First-principles data

SCC-DFTB+LJ (tight binding) run on triclinic C10H6S2 (P-1) finished: theoretical smallest direct gap = 2.825 eV
RPA@r²SCAN run on tetragonal CaIr2In2 (I4/mmm), relaxed from I4/mmm (remark: doubtful: it includes the strain energy of another functional's geometry) finished: structural energy difference relative to the Fmmm form = 0.210 meV/atom
PBEsol run on cubic CrPt2Sn (Fm-3m) (remark: not the ground state) finished: maximum local spin moment = 3.306 μ_B
r²SCAN run on monoclinic VWGe4 (C2/m), biaxial ε_∥ = -0.8%, (100) plane finished: DOS near E_F (about ±0.2 eV) = 0.354 states/eV per atom, strain energy E_s = 2.391 meV/atom, mean in-plane stress σ_∥ (positive = tensile) = -3.077 GPa
SOGGA11 run on quaternary Heusler MnRhCoSn (F-43m) finished: cell volume per atom = 15.1 Å3/atom
rev-vdW-DF2 run on monoclinic MnPdSeS3 (Cm), uniaxially strained by +1.6% along [010], zero transverse strain finished: maximum local spin moment = 2.677 μ_B, strain energy E_s = 1.842 meV/atom, σ (uniaxial, tension positive) = 2.192 GPa
PBEsol run on Sr4WSnO8 (P4/mmm), +3% uniaxial strain along [100] finished: cell volume per atom = 14.6 Å3/atom
PET-OMat-S (machine-learned potential) run on rhombohedral InCu2Sn4 (R-3m) finished: formation enthalpy = 0.01 eV per atom
PBEsol run on tetragonal Hg2SiTe4 (I-42m) finished: effective mass of electrons = 0.08 m_e
rev-vdW-DF2 run on trigonal Y3Zn2Ga (P-3m1) finished: theoretical band-gap energy = 0.00 eV
LDA run on tetragonal BaRuO4 (I41/amd), with the lattice vectors of CaRuO4 finished: theoretical band-gap energy = 0.29 eV
PBEsol run on HfMnCoPt (Pmmm), +1% biaxial strain in the (001) plane finished: lattice parameter a = 3.697 Å, lattice constant b = 3.906 Å, c lattice constant = 4.000 Å, crystal density = 14.01 g cm⁻³, mean nearest-neighbour distance = 2.689 Å, distance from manganese to the closest atom in its first coordination shell = 2.689 Å
PBEsol run on tetragonal SrTe3 (P-421m) finished: effective mass of electrons = 0.17 m_e
HSE06 run on rhombohedral SrCa6 (R-3) finished: formation enthalpy = 0.03 eV per atom
r²SCAN run on monoclinic Nb3V3Fe2 (C2/m) finished: formation enthalpy = 0.12 eV per atom
r²SCAN run on monoclinic BaScAgSe3 (P21/m), biaxial ε_∥ = +1.6%, (001) plane finished: effective mass of electrons = 0.57 m_e
PBEsol run on trigonal PdNi2 (P-3m1), biaxial ε_∥ = +0.75%, (0001) plane finished: magnetic moment per atom = 0.56 Bohr magnetons per atom
r²SCAN run on tetragonal FeRu4In5 (P4/mmm), external pressure of 2.5 GPa finished: magnetic moment per atom = 0.25 Bohr magnetons per atom
rVV10 run on tetragonal RuMoS4Cl (P4/nmm) finished: DOS near E_F (about ±0.4 eV) = 0.688 states/eV per atom
PBEsol run on tetragonal Ta3Ge (I-4), with the lattice vectors of Ta3Si finished: theoretical band-gap energy = 0.00 eV; vs experimental value: unstrained Ta3Ge (A15 (Cr3Si type), Pm-3n): band gap = 0 eV (a metal, no gap)
PBEsol run on monoclinic BaSeP2O8 (C2/m), biaxial ε_∥ = -3%, (001) plane finished: theoretical smallest direct gap = 2.998 eV
PBEsol run on tetragonal RbO4Cl (P42/nmc) finished: C33 = 34.85 GPa, C44 = 1.32 GPa, ν_H = 0.353
HSE06 run on tetragonal MgSc2Fe (P4/mmm), biaxial ε_∥ = -1%, (001) plane finished: DOS near E_F (about ±0.2 eV) = 0.160 states/eV per atom, strain energy E_s = 2.060 meV/atom, mean in-plane stress σ_∥ (positive = tensile) = -1.627 GPa
PBEsol run on monoclinic KGeVCl6 (C2), ferromagnetic alignment finished: magnetic moment per atom = 0.22 Bohr magnetons per atom